compound  symmetry  case  method  result
Cs4Tl2PbHg8CdS16  F222  -  r2SCAN meta-GGA  bulk modulus K 16 GPa
AgCrSe₂ (silver chromium diselenide)  R3m  pair: Ag Cr  a learned potential  ML-potential energy change for the most favourable interchange of two atoms (ML-relaxed cells, not DFT-relaxed) 2.39 eV; MLIP energy of the most stable alternative ordering relative to the crystal (smallest cells, or any cell if clearly below the crystal, relaxed with the MLIP but not DFT) 223 meV atom⁻¹